Calculated properties

Task: estimate the r²SCAN+rVV10 result for TaC(100) on a ZnSnSb2(100) substrate.
Answer: shortest interatomic distance across the interface 2.40 Å and interface dipole Δ -0.753 eV